crystal	symmetry	system	functional	remark	CBM effective mass [mₑ]	observed
ScAl2GaN4	Cmmm	-	r²SCAN	-	0.56	-
Co1 I3	C2/m	-0.8% uniaxial strain along [010]	rev-vdW-DF2	doubtful	1.11	-
Mg2HfZrN4	P2/m	+2% biaxial strain in the (001) plane, other dimensions held	PBEsol	doubtful	0.36	-
wurtzite ZnTe	P63mc	-	PBEsol	-	0.09	ZnTe (cubic (Td), F-43m): electron mass = 0.12 m_e (single crystal)
γ-TaNO	-	+2.25% shear strain between [100] and [010]	TASK	-	1.17	-
ordered Ga0.625Al0.375As	R3m	+1% uniaxial strain along [11-20], other dimensions held	PBEsol	-	0.05	-
Cd2Al3GaTe8	C2	-	PBEsol	-	0.40	-
dolomite CaMgC2O6	-	-	r²SCAN	-	1.66	-
C14H8N2	P21	at 1.5 GPa	r²SCAN+D3(BJ)	doubtful: two programs disagree under rVV10	2.13	-
C1 I1 N1	Pmmn	at 1.5 GPa	HSE06+D3	doubtful	0.83	-
27R-SiC	-	-	PBEsol	-	0.38	SiC (α, wurtzite, P63mc): electron mass = 0.6 m_e
CH3F2NOS	P-1	at 0.5 GPa	r²SCAN+D3(BJ)	-	1.07	-
Ir1 Sb1 Te1	P213	+2% biaxial strain in the (111) plane, other dimensions held	PBEsol	-	1.14	-
As1 Bi1 Br2 Ca8 Te4	C222	-	r²SCAN	-	0.38	-
ordered Hg0.5Zn0.5O	R-3m	-0.8% biaxial strain in the (10-10) plane	optB88-vdW	doubtful: a label or description may not fit the structure that was computed	0.35	-
Cd1 Mg1 Se3 Zn1	P63mc	at 6 GPa	GLLB-SC	-	0.15	-
CO2 phase III	-	-	mBJ	-	2.34	-
Mg3 Se5 Te1 Zn3	P3m1	-	HLE16	-	0.25	-
C1 F3 I1	Cmce	at 1.5 GPa	HISS	-	4.76	-
InB3N4	Amm2	+1.5% biaxial strain in the (010) plane	mTASK	-	0.39	-
H2 La2 S1 Te1	P-3m1	+3% uniaxial strain along [1-100], other dimensions held	MVS	-	0.42	-
In2 S3	Pnma	-	rev-vdW-DF2	-	0.18	-
Li3AgLu4S8	P-3m1	-	optPBE-vdW	-	0.54	-
Ag2 As1 Cs4 P1	Amm2	-	mBJ	doubtful	0.44	-